First-principles data

V2Co3Ni (C2, #5) was studied in DFT (r2SCAN) (remark: doubtful), where its density of states N(E) averaged over approximately E_F ± 0.2 eV equals 0.936 states/eV per atom, its spin polarization near E_F equals -25.18 % and its maximum site-projected spin moment equals 1.527 μ_B.

Within DFT (PBEsol), In5AlP4As2 (P3m1, #156) is found to have an average volume per atom of 25.4 Å3/atom.